First-principles data

Ba₅Sb₃ [P6₃/mcm, hexagonal]
functional: r2SCAN+rVV10
average vibrational frequency of the barium atoms: 70 cm⁻¹
average vibrational frequency of the antimony atoms: 85 cm⁻¹

AgCrSe₄Sn [Imma, orthorhombic]
functional: r²SCAN
average phonon frequency: 147 cm⁻¹
Debye temperature Θ_D based on the mean phonon frequency ⟨ω⟩: 282 K
widest phononic band gap: 0 cm⁻¹
zero-point energy: 27.4 meV per atom
heat capacity per unit mass at constant volume and 298 K: 0.280 J/g·K

GaPSiSr₂ [P2₁/m, monoclinic]
functional: r2SCAN+rVV10
average vibrational frequency of the strontium atoms: 108 cm⁻¹
average vibrational frequency of the gallium atoms: 152 cm⁻¹
average vibrational frequency of the silicon atoms: 217 cm⁻¹
average vibrational frequency of the phosphorus atoms: 252 cm⁻¹

Ba₄O₁₉Sb₆ [I23, cubic]
functional: r²SCAN
average vibrational frequency of the barium atoms: 106 cm⁻¹
average vibrational frequency of the antimony atoms: 241 cm⁻¹
average vibrational frequency of the oxygen atoms: 448 cm⁻¹

Ba₅Bi₃F [I4/mcm, tetragonal]
functional: r2SCAN+rVV10
average vibrational frequency of the barium atoms: 73 cm⁻¹
average vibrational frequency of the bismuth atoms: 62 cm⁻¹
average vibrational frequency of the fluorine atoms: 212 cm⁻¹

silver indium tungstate [P2/c, monoclinic]
functional: r²SCAN
average vibrational frequency of the silver atoms: 86 cm⁻¹
average vibrational frequency of the indium atoms: 168 cm⁻¹
average vibrational frequency of the tungsten atoms: 192 cm⁻¹
average vibrational frequency of the oxygen atoms: 464 cm⁻¹

PtBe5 [F-43m]
functional: r²SCAN
average phonon frequency: 455 cm⁻¹
Debye temperature Θ_D based on the mean phonon frequency ⟨ω⟩: 874 K
widest phononic band gap: 131 cm⁻¹
zero-point energy: 84.7 meV per atom
heat capacity per unit mass at constant volume and 298 K: 0.418 J/g·K

post-perovskite NaZnF3 [Cmcm]
functional: r²SCAN
average vibrational frequency of the sodium atoms: 185 cm⁻¹
average vibrational frequency of the zinc atoms: 192 cm⁻¹
average vibrational frequency of the fluorine atoms: 276 cm⁻¹

CuOP₂Y₂ [C2/m, monoclinic]
functional: r²SCAN
average vibrational frequency of the yttrium atoms: 163 cm⁻¹
average vibrational frequency of the copper atoms: 134 cm⁻¹
average vibrational frequency of the phosphorus atoms: 267 cm⁻¹
average vibrational frequency of the oxygen atoms: 402 cm⁻¹

AuCa₂N [Cmcm, orthorhombic]
functional: r²SCAN
average vibrational frequency of the calcium atoms: 203 cm⁻¹
average vibrational frequency of the gold atoms: 56 cm⁻¹
average vibrational frequency of the nitrogen atoms: 358 cm⁻¹

Ba₃InLaS₆ [R3̄c, rhombohedral]
functional: r2SCAN+rVV10
average vibrational frequency of the barium atoms: 87 cm⁻¹
average vibrational frequency of the lanthanum atoms: 115 cm⁻¹
average vibrational frequency of the indium atoms: 122 cm⁻¹
average vibrational frequency of the sulfur atoms: 203 cm⁻¹

A-type europium(III) oxide
functional: r²SCAN
average vibrational frequency of the europium atoms: 137 cm⁻¹
average vibrational frequency of the oxygen atoms: 352 cm⁻¹

Ca2AlMoO6 [P21/c]
functional: r2SCAN+U
average vibrational frequency of the calcium atoms: 208 cm⁻¹
average vibrational frequency of the aluminum atoms: 399 cm⁻¹
average vibrational frequency of the molybdenum atoms: 272 cm⁻¹
average vibrational frequency of the oxygen atoms: 437 cm⁻¹

BiRbS₂ [R3̄m, rhombohedral]
functional: r2SCAN+rVV10
average vibrational frequency of the rubidium atoms: 82 cm⁻¹
average vibrational frequency of the bismuth atoms: 73 cm⁻¹
average vibrational frequency of the sulfur atoms: 187 cm⁻¹

Al2Si2O5(OH)4 [Cc]
functional: r2SCAN+rVV10
average vibrational frequency of the aluminum atoms: 423 cm⁻¹
average vibrational frequency of the hydrogen atoms: 1653 cm⁻¹
average vibrational frequency of the silicon atoms: 607 cm⁻¹
average vibrational frequency of the oxygen atoms: 522 cm⁻¹

NbNiP [Pnma]
functional: r²SCAN
average vibrational frequency of the niobium atoms: 187 cm⁻¹
average vibrational frequency of the nickel atoms: 195 cm⁻¹
average vibrational frequency of the phosphorus atoms: 337 cm⁻¹

MnCr2TeO8 [Cmmm]
functional: r2SCAN+U
average phonon frequency: 429 cm⁻¹
Debye temperature Θ_D based on the mean phonon frequency ⟨ω⟩: 824 K
widest phononic band gap: 22 cm⁻¹
zero-point energy: 79.9 meV per atom
heat capacity per unit mass at constant volume and 298 K: 0.504 J/g·K

Au₂LaSi₂ [I4/mmm, tetragonal]
functional: r²SCAN
average vibrational frequency of the lanthanum atoms: 109 cm⁻¹
average vibrational frequency of the gold atoms: 69 cm⁻¹
average vibrational frequency of the silicon atoms: 266 cm⁻¹

Ag₂BaS₃SeSi [Cm, monoclinic]
functional: r²SCAN
average vibrational frequency of the silver atoms: 64 cm⁻¹
average vibrational frequency of the barium atoms: 78 cm⁻¹
average vibrational frequency of the silicon atoms: 383 cm⁻¹
average vibrational frequency of the selenium atoms: 143 cm⁻¹
average vibrational frequency of the sulfur atoms: 235 cm⁻¹

Cu₂HgSSe₃Si [Cm, monoclinic]
functional: r²SCAN
average vibrational frequency of the copper atoms: 113 cm⁻¹
average vibrational frequency of the mercury atoms: 58 cm⁻¹
average vibrational frequency of the silicon atoms: 351 cm⁻¹
average vibrational frequency of the selenium atoms: 158 cm⁻¹
average vibrational frequency of the sulfur atoms: 265 cm⁻¹

CoCrMnO₄ [P4₁22, tetragonal]
functional: r2SCAN+U
average vibrational frequency of the cobalt atoms: 334 cm⁻¹
average vibrational frequency of the manganese atoms: 216 cm⁻¹
average vibrational frequency of the chromium atoms: 319 cm⁻¹
average vibrational frequency of the oxygen atoms: 490 cm⁻¹

PdPtS₂ [Pmmm, orthorhombic]
functional: r²SCAN
average phonon frequency: 243 cm⁻¹
Debye temperature Θ_D based on the mean phonon frequency ⟨ω⟩: 465 K
widest phononic band gap: 72 cm⁻¹
zero-point energy: 45.1 meV per atom
heat capacity per unit mass at constant volume and 298 K: 0.238 J/g·K

FORh [Pmmn, orthorhombic]
functional: r2SCAN+rVV10
average vibrational frequency of the rhodium atoms: 253 cm⁻¹
average vibrational frequency of the oxygen atoms: 531 cm⁻¹
average vibrational frequency of the fluorine atoms: 343 cm⁻¹

high-temperature barium germanate
functional: r²SCAN
average vibrational frequency of the barium atoms: 93 cm⁻¹
average vibrational frequency of the germanium atoms: 291 cm⁻¹
average vibrational frequency of the oxygen atoms: 424 cm⁻¹

ilmenite-type TlSbO3 [R-3]
functional: r2SCAN+rVV10
average vibrational frequency of the thallium atoms: 60 cm⁻¹
average vibrational frequency of the antimony atoms: 234 cm⁻¹
average vibrational frequency of the oxygen atoms: 450 cm⁻¹

niobium phosphide [I4₁md, tetragonal]
functional: r²SCAN
average vibrational frequency of the niobium atoms: 213 cm⁻¹
average vibrational frequency of the phosphorus atoms: 333 cm⁻¹

orthorhombic CsCaI3 [Pnma]
functional: r2SCAN+rVV10
average vibrational frequency of the cesium atoms: 47 cm⁻¹
average vibrational frequency of the calcium atoms: 163 cm⁻¹
average vibrational frequency of the iodine atoms: 62 cm⁻¹

Y2Te2S [Ibam]
functional: r2SCAN+rVV10
average vibrational frequency of the yttrium atoms: 131 cm⁻¹
average vibrational frequency of the tellurium atoms: 98 cm⁻¹
average vibrational frequency of the sulfur atoms: 235 cm⁻¹

Ba2AsP [Cm]
functional: r2SCAN+rVV10
average phonon frequency: 125 cm⁻¹
Debye temperature Θ_D based on the mean phonon frequency ⟨ω⟩: 239 K
widest phononic band gap: 118 cm⁻¹
zero-point energy: 23.2 meV per atom
heat capacity per unit mass at constant volume and 298 K: 0.252 J/g·K

gallium(III) telluride [I4₁md, tetragonal]
functional: r2SCAN+rVV10
average vibrational frequency of the gallium atoms: 162 cm⁻¹
average vibrational frequency of the tellurium atoms: 101 cm⁻¹

K3Tm(PO4)2 [P21/m]
functional: r²SCAN
average vibrational frequency of the potassium atoms: 146 cm⁻¹
average vibrational frequency of the thulium atoms: 128 cm⁻¹
average vibrational frequency of the phosphorus atoms: 646 cm⁻¹
average vibrational frequency of the oxygen atoms: 486 cm⁻¹

BaF₂Sr [R3̄m, rhombohedral]
functional: r²SCAN
average vibrational frequency of the barium atoms: 88 cm⁻¹
average vibrational frequency of the strontium atoms: 100 cm⁻¹
average vibrational frequency of the fluorine atoms: 200 cm⁻¹